First-principles data

HSE06 gives SrCsH2F (P4/mmm, No. 123) (at 1.5 GPa) (remark: without LO-TO splitting) a maximum zone-center phonon frequency (no LO-TO splitting) of 1129 cm-1.

r2SCAN predicts that In2Al3N5 (I-4m2) (on the lattice of In2Ga3N5) has a lowest Γ-point phonon frequency excluding acoustic modes (imaginary reported as negative) of 92.90 cm-1.